First-principles data

| Crystal | Symmetry | Method | Volume [Å³/atom] |
|---|---|---|---|
| Ni4As5Se3 | R3 | DFT-r2SCAN | 16 |
| triclinic MnVO$_3$(AsO$_4$) | P1 | r2SCAN+U | 12 |
| TiLi3RbO4 | I4/m | DFT-r2SCAN | 12 |
| monoclinic Rb$_2$CrF$_4$ | P2$_1$/c | r2SCAN+U+rVV10 | 18 |
| Fe3Rh | P4/mmm | DFT-r2SCAN | 13 |
| tetragonal Ca$_2$Eu$_3$Br$_4$F$_6$ | I4mm | r2SCAN+rVV10 | 19 |
| Rb4BaAs2 | Pnma | r2SCAN+rVV10 | 43 |
| orthorhombic Rb$_2$MgCrF$_6$ | Pmc2$_1$ | r2SCAN+U | 14 |